Computed values

Formula  Symmetry  Case  Functional  Lowest phonon frequency at 15% tensile strain (small-supercell wavevectors, translational modes excluded, negative if imaginary) [THz]  Lowest phonon frequency at 17.5% tensile strain (small-supercell wavevectors, translational modes excluded, negative if imaginary) [THz]
cubic zirconium nitride  Fm-3m, No. 225  in tension along [111], other stresses relaxed  r2SCAN  2.37  1.63